## Pb2EuAl3O8 (space group Pn-3m), recoil-free γ-ray resonance absorption by europium-151
r2SCAN results
isomer shift against EuF3 (Eu): 0.3 mm/s

## EuBiO2(NO3) (space group Cm), 151Eu Mössbauer spectrum
r2SCAN results
isomer shift against EuF3 (Eu): -8.8 mm/s

## KEu4F10 (space group I4/m), 151Eu Mössbauer spectrum
r2SCAN results
isomer shift against EuF3 (Eu): -11.3 mm/s
quadrupole coupling (Eu): 4.70 mm/s
field gradient Vzz (Eu): 3.74 ×10²¹ V/m²
field gradient's asymmetry (Eu): 0.76

## EuCu3Mn4O12 (space group Im-3), 151Eu Mössbauer spectrum
r2SCAN results
isomer shift against EuF3 (Eu): -2.6 mm/s

## Eu2AgTe4 (space group P-4m2), recoil-free γ-ray resonance absorption by europium-151
r²SCAN+rVV10 results
isomer shift against EuF3 (Eu): -10.8 mm/s
quadrupole coupling (Eu): 6.25 mm/s
field gradient Vzz (Eu): 4.97 ×10²¹ V/m²
field gradient's asymmetry (Eu): 0.39

## BaEuZn2O2Se2 (space group P3m1), recoil-free γ-ray resonance absorption by europium-151
r2SCAN results
isomer shift against EuF3 (Eu): -11.7 mm/s
quadrupole coupling (Eu): 24.39 mm/s
field gradient Vzz (Eu): 19.4 ×10²¹ V/m²
field gradient's asymmetry (Eu): 0.00

## EuMn(CO3)2 (space group R-3), recoil-free γ-ray resonance absorption by europium-151
r2SCAN results
isomer shift against EuF3 (Eu): -14.2 mm/s
quadrupole coupling (Eu): -8.43 mm/s
field gradient Vzz (Eu): -6.71 ×10²¹ V/m²
field gradient's asymmetry (Eu): 0.00

## EuAsO2Cl (space group P21/m), recoil-free γ-ray resonance absorption by europium-151
r2SCAN results
isomer shift against EuF3 (Eu): -13.1 mm/s
quadrupole coupling (Eu): 11.63 mm/s
field gradient Vzz (Eu): 9.25 ×10²¹ V/m²
field gradient's asymmetry (Eu): 0.66

## EuSnTeO6 (space group P312), recoil-free γ-ray resonance absorption by europium-151
r2SCAN results
isomer shift against EuF3 (Eu): -10.6 mm/s
quadrupole coupling (Eu): -7.02 mm/s
field gradient Vzz (Eu): -5.58 ×10²¹ V/m²
field gradient's asymmetry (Eu): 0.08

## EuYPb6 (space group P4/mmm), recoil-free γ-ray resonance absorption by europium-151
r2SCAN results
isomer shift against EuF3 (Eu): -10.2 mm/s
quadrupole coupling (Eu): 2.98 mm/s
field gradient Vzz (Eu): 2.37 ×10²¹ V/m²
field gradient's asymmetry (Eu): 0.01

## EuYbI4 (space group P2/m), recoil-free γ-ray resonance absorption by europium-151
r²SCAN+rVV10 results
isomer shift against EuF3 (Eu): -13.2 mm/s
quadrupole coupling (Eu): -2.34 mm/s
field gradient Vzz (Eu): -1.86 ×10²¹ V/m²
field gradient's asymmetry (Eu): 0.46

## Eu2MgVO6 (space group C2/m), recoil-free γ-ray resonance absorption by europium-151
r2SCAN results
isomer shift against EuF3 (Eu): -5.6 mm/s